Calculated properties

We ran a mean-field microkinetic model on rev-vdW-DF2 (worse than guessing on published processes) on thermal ALD cycle Ru(CO)5/purge/NH3/purge/H2/purge for Ru growth on Ru(0001) (doses: 10 Pa for 2 s then 100 Pa for 10 s then 100 Pa for 10 s, with 5 s purges) (remark: this model missed its lab check; the model has no sink for the precursor's carbon, so any that stays limits growth; unlimited, CVD-like growth from an endless supply of gas, with solid C favoured) and found that its net Ru growth per cycle (200 °C) is 1500 atoms/nm².